crystal	symmetry	functional	absolute value of the spin moment μS at the Ir site (SOC included) [μ_B]
SrIrTeO6	P-31c, No. 163	DFT-r2SCAN	0.36